- decomposition of adsorbed Al(N(CH3)2)(Me-amd) to adsorbed Al(Me-amd) and adsorbed N(CH3)2 on the Al/Sc-terminated (111) surface of Al3Sc, Me-amd: N,N'-dimethylacetamidinate: rev-vdW-DF2 (remark: this method missed its lab check) activation energy (Ea) relative to the adsorbed reactant state 1.14 eV
- adsorbed AlF3 on Ru(0001): optB88-vdW//rev-vdW-DF2 (remark: the same calculation in rev-vdW-DF2 missed its lab check) chemisorption or physisorption energy (negative if bound) -1.59 eV, formation energy, ΔE_form, using solid Al, HF gas and H2 gas as references -5.65 eV
- 4H-SiC [P63mc], Si on C's site, 4H polytype, charge +1, spin 1/2, on the quasi-cubic site of C, about C1 symmetry, nucleus: Si with 4 Si at 2.16 to 2.22 Å, part of the defect and with the most spin: HSE06 (remark: the isotropic part lacks core polarization) ²⁹Si principal hyperfine coupling constant (smallest in magnitude) 40.2 MHz, ²⁹Si principal hyperfine coupling constant (intermediate in magnitude) 42.8 MHz, largest-magnitude principal value of the ²⁹Si hyperfine tensor -88.5 MHz
- gaseous CH2Ph, name: benzyl radical: PBE0-D3(BJ)//ωB97X-D3(BJ) (remark: this method's mean absolute error is over its lab check's limit) adiabatic EA 0.81 eV
- amorphous Al2O3 with 7.2 OH/nm², reaction Ta(NMe2)5 → Ta(NMe2)4* + NMe2* (Ta(NMe2)5 = pentakis(dimethylamido)tantalum), surface cell area 1.11 nm²: optB88-vdW//r2SCAN+rVV10 (remark: r2SCAN+rVV10 missed its lab check on barriers; a higher saddle may lie on the way; a lower path may exist; crowded by its periodic images; includes a rearrangement of the surface; one patch of a glass that a learned potential made; other bonds change too; the slab has a lower form) activation barrier relative to the adsorbed state 2.86 eV
- InCl3/NiSi(010), clean surface, Pnma setting (b shortest), molecularly adsorbed at 0.89 per nm²: r2SCAN+rVV10 (remark: partly dissociated, with a bond stretched by over 18%; the thin slab distorts; the surface is metastable, as it has a lower form; at best metastable, as a reacted form is lower in r2SCAN+rVV10) adsorbate charge state from Bader charge analysis (net charge, electron gain negative) -1.27 e, work function change upon adsorption -0.10 eV
- an isolated pair of neutral Ne and Cl atoms, lowest electronic state found, relative to the separate atoms: scalar-relativistic r2SCAN (remark: not checked against measurements) pair potential V(r) at r = 0.9 Å 56.87 eV, pair potential V(r) at r = 1 Å 36.80 eV, pair potential V(r) at r = 1.1 Å 24.90 eV, pair potential V(r) at r = 1.2 Å 17.48 eV, pair potential V(r) at r = 1.3 Å 12.49 eV, pair potential V(r) at r = 1.4 Å 8.878 eV
- tetragonal P42/nmc HfO2 containing 75 substitutional Zr atoms per 100 cation sites (dopants successively filling adjacent cation sheets normal to the polar phase's [100] direction), Zr24Hf8O64 cell at its equilibrium lattice parameters: PBEsol (remark: the same calculation in r2SCAN+rVV10 missed its lab check; functionals disagree widely) one third of the trace of the static dielectric tensor at fixed strain 58.9, smallest eigenvalue of the static εr tensor at zero strain change 19.1, intermediate principal static dielectric constant (strain-clamped) 77.6, largest principal static εr at constant strain 79.9
- H2O adsorbed on Co/Si-terminated CoSi(100): RPBE//rev-vdW-DF2 (remark: the same calculation in rev-vdW-DF2 missed its lab check on binding energies) harmonic Gibbs free energy of adsorption at 10 Pa and 200 °C 0.82 eV, harmonic Gibbs free energy of adsorption at 10 Pa and 300 °C 1.04 eV, harmonic Gibbs free energy of adsorption at 10 Pa and 400 °C 1.25 eV
- gas-phase dissociative electron attachment e⁻ + SiH(NsBu2) → SiH + NsBu2⁻: r2SCAN-D4//ωB97X-D3(BJ) (remark: not checked against measurements) thermodynamic energy threshold E_thr at 0 K 3.00 eV
- amorphous In-Ga oxide (In:Ga = 3:1), Ga atom (with a share of the trapped electrons; neighbours O at 1.87, 2.00, 2.04 and 2.08 Å; nearest metal In at 2.64 Å; 1.99 Å from the defect) at an O vacancy (charge 0; the missing O was bonded to 1 In and 2 Ga; nearest metals Ga at 2.0 Å, In at 2.0 Å, Ga at 2.7 Å, Ga at 3.2 Å and In at 3.5 Å): r²SCAN (remark: such values missed their lab check; a learned potential made the glass) gallium-71 quadrupolar coupling C_Q -10.4 MHz, electric field gradient asymmetry parameter 0.18
- gas-phase ion-pair formation e⁻ + ZrCp(OH)2 → ZrCp(OH)⁺ + OH⁻ + e⁻: ωB97M-V//ωB97X-D3(BJ) (remark: not checked against measurements) thermodynamic energy threshold E_thr at 0 K 9.44 eV